Relaxed structures from a DFT study of one Li atom on free-standing pristine graphene, at 2% biaxial tension

They can include metastable forms and reference structures, such as a clean host or a free molecule. Learned potentials proposed many of the starting structures, and made any amorphous part.

A slab (C72Li), relaxed in r2SCAN+rVV10:
73
Lattice="15.0231 0 0 -7.5115 13.0104 0 0 0 14" pbc="T T F"
C 1.259 0.748 6.14
C 13.762 0.747 6.141
C -0.001 1.475 6.14
C 7.51 11.575 6.14
C -6.253 12.303 6.14
C 6.25 12.303 6.141
C 3.76 0.744 6.153
C 6.26 0.742 6.158
C 8.761 0.742 6.159
C 11.261 0.744 6.156
C 2.512 1.471 6.152
C 5.009 1.467 6.156
C 7.51 1.466 6.159
C 10.011 1.467 6.158
C 12.508 1.471 6.154
C -0.001 2.922 6.153
C 2.506 2.915 6.153
C 5.008 2.912 6.157
C 7.51 2.911 6.16
C 10.013 2.912 6.159
C 12.515 2.915 6.155
C -1.255 3.639 6.155
C 1.252 3.639 6.153
C 3.757 3.636 6.156
C 6.259 3.635 6.159
C 8.761 3.634 6.16
C 11.263 3.636 6.159
C -1.254 5.082 6.157
C 1.251 5.083 6.156
C 3.755 5.081 6.157
C 6.259 5.079 6.159
C 8.762 5.079 6.16
C 11.266 5.081 6.16
C -2.506 5.804 6.159
C -0.001 5.804 6.158
C 2.504 5.804 6.157
C 5.006 5.802 6.158
C 7.51 5.802 6.16
C 10.014 5.802 6.16
C -2.505 7.248 6.159
C -0.001 7.249 6.159
C 2.502 7.248 6.158
C 5.005 7.247 6.158
C 7.51 7.246 6.159
C 10.015 7.246 6.159
C -3.757 7.969 6.159
C -1.253 7.971 6.159
C 1.25 7.971 6.159
C 3.754 7.969 6.158
C 6.257 7.968 6.157
C 8.763 7.968 6.158
C -3.755 9.414 6.158
C -1.252 9.416 6.159
C 1.25 9.416 6.159
C 3.752 9.414 6.157
C 6.256 9.411 6.155
C 8.764 9.411 6.155
C -5.006 10.135 6.155
C -2.504 10.138 6.158
C -0.002 10.139 6.159
C 2.501 10.138 6.158
C 5.003 10.135 6.155
C 7.51 10.128 6.154
C -4.999 11.579 6.153
C -2.502 11.584 6.157
C -0.001 11.584 6.159
C 2.5 11.584 6.158
C 4.997 11.579 6.154
C -3.752 12.307 6.154
C -1.252 12.308 6.158
C 1.249 12.308 6.159
C 3.749 12.306 6.155
Li -0.001 0.019 7.86

A slab (C72Li), relaxed in r2SCAN+rVV10:
73
Lattice="15.0231 0 0 -7.5115 13.0104 0 0 0 14" pbc="T T F"
C 1.242 0.698 0.005
C 3.755 0.703 0.014
C 6.253 0.707 0.008
C 8.754 0.707 0.003
C 11.255 0.707 0.005
C 13.752 0.702 0.011
C -0.018 1.426 0.003
C 2.502 1.426 0.005
C 5.003 1.43 0.011
C 7.503 1.431 0.005
C 10.004 1.431 0.003
C 12.504 1.43 0.007
C -0.018 2.881 0.002
C 2.502 2.881 0.004
C 5.003 2.877 0.009
C 7.503 2.876 0.003
C 10.004 2.876 0.001
C 12.504 2.877 0.005
C -1.272 3.605 0.008
C 1.242 3.609 0.002
C 3.755 3.605 0.011
C 6.253 3.6 0.005
C 8.753 3.6 0.001
C 11.254 3.6 0.002
C -1.265 5.049 0.005
C 3.749 5.049 0.008
C 6.251 5.046 0.004
C 8.754 5.045 0
C 11.256 5.045 0.001
C 1.242 5.056 0.009
C -2.516 5.77 0.002
C -0.012 5.773 0.006
C 2.496 5.773 0.007
C 5 5.77 0.005
C 7.502 5.768 0.001
C 10.004 5.768 0
C -2.514 7.215 0.002
C -0.01 7.216 0.004
C 2.495 7.216 0.005
C 4.999 7.215 0.004
C 7.502 7.213 0.002
C 10.006 7.213 0.002
C -3.766 7.936 0.002
C -1.263 7.938 0.003
C 1.242 7.938 0.004
C 3.747 7.937 0.004
C 6.25 7.936 0.003
C 8.753 7.935 0.003
C -3.764 9.38 0.005
C -1.261 9.382 0.004
C 1.242 9.382 0.004
C 3.746 9.381 0.004
C 6.249 9.38 0.005
C 8.754 9.38 0.006
C -5.017 10.101 0.008
C -2.513 10.103 0.006
C -0.01 10.105 0.004
C 2.494 10.104 0.004
C 4.997 10.103 0.005
C 7.501 10.101 0.008
C -5.016 11.545 0.012
C -2.511 11.548 0.009
C -0.009 11.549 0.005
C 2.493 11.549 0.004
C 4.995 11.548 0.007
C 7.5 11.545 0.011
C -6.27 12.262 0.014
C -3.763 12.269 0.012
C -1.26 12.272 0.008
C 1.242 12.273 0.004
C 3.744 12.272 0.005
C 6.246 12.268 0.01
Li 1.242 2.158 1.723
